Simulation summary

Calculations on Ag2CdSnTe4 (I-4, #82) with HSE06 yield a calculated band gap of 0.77 eV.